We ran revPBE on the point defect W_Ti (site 2 of 2) in Ti₂AgAl₅ (P2) (25% W substitution) and found that its DOS within ~0.4 eV of EF is 0.634 states/eV per atom.

When the neutral point defect Ge_Si (site 7 of 7) in Sn₂Ge₃Si₇ (P3m1) (vs. pure elements, 36 atoms/cell) is calculated with DFT (LDA) (remark: doubtful: it includes the strain energy of another functional's geometry), the defect formation energy is -0.08 eV.

When B substituting for Si (4-fold site) in γ-Si3N4 (Fd-3m) (1 in 12) is calculated with PBE+D3(BJ), the calculated maximum gap around the Fermi energy is 3.436 eV and the calculated energy gap between occupied and unoccupied states is 0.000 eV. In the lab, undoped Si3N4 (c (cubic), Fd-3m) shows a band gap of 4.8 eV.

When an isolated sheet of germanium telluride (GeTe) is calculated with DFT (PBE) (remark: doubtful), the electron effective mass m* is 0.13 m₀.

When the (001) surface of rock-salt AgBr (Fm-3m) (5.8 Å film) is calculated with DFT (PBE), the ionization potential is 5.75 eV. Experimentally, AgBr (Fm-3m) has an ionisation energy of 6 eV (photoemission threshold).

When the point defect Cd_Co in cobalt ditelluride (CoTe₂) (Pnnm) (1 in every 8 substituted) is calculated with MACE-MPA-0 (machine-learned potential), the energy of substitution is 1.22 eV.

We ran DFT (PBE) on In₂TaSbO₈ (Cm) and found that its formation enthalpy is -1.70 eV atom⁻¹.

When the point defect C_N in barium pernitride (BaN₂) (C2/c) (1 in every 16 substituted) is calculated with DFT (r2SCAN), the cell length a is 7.207 Å, the b-axis length is 4.434 Å, the lattice parameter c is 7.285 Å, the d_avg (doped site to nearest atom) is 1.191 Å and the relative variation of the volume per atom is 1.504 %.

When ZnGeAsP (I2₁2₁2₁) is calculated with DFT (PBEsol), the formation enthalpy is -0.16 eV atom⁻¹.

We ran SevenNet-0 (machine-learned potential) on SrCaTi₂O₆ (I4̄2m) (remark: doubtful: the cell and its end members may not have kept one structure) and found that its enthalpy of mixing ΔH_mix from the I4/mcm end members SrTiO₃ and CaTiO₃ is 6.609 meV atom⁻¹.

When WTi₅C₆ (C2/m) is calculated with DFT (LDA), the cell length a is 13.13 Å, the b-axis length is 3.017 Å, the lattice parameter c is 6.041 Å, the mass per unit volume is 7.061 g cm⁻³, the average nearest-neighbor distance ⟨dNN⟩ is 2.124 Å and the angle β between the conventional lattice vectors a and c is 103.3 degrees.

When Zr3Ta4C7 (C2/m) is calculated with PET-OMat-S (machine-learned potential), the isotropic shear modulus μ (Hill approximation) is 184.3 GPa, the Young's modulus (Voigt–Reuss–Hill average) is 449.4 GPa and the polycrystalline Poisson's ratio ν (Hill average) is 0.219.